At the DFT (r2SCAN) level, Ti at the Σ7 (21-30)[0001] symmetric tilt grain boundary in hcp Ru (substituting for Ru 1.1 Å from the boundary plane, one solute atom per 0.61 nm²) (remark: this method missed its lab check) shows an energy change on moving the solute from a substitutional site in bulk Ru to the segregation site of -0.41 eV.